Q: What does PBEsol give for Cu migration in bulk fcc Al (remark: the same calculation in r2SCAN missed its lab check)?
A: The energy barrier for migration of the pair formed by Cu on an Al site and an Al vacancy is 0.59 eV.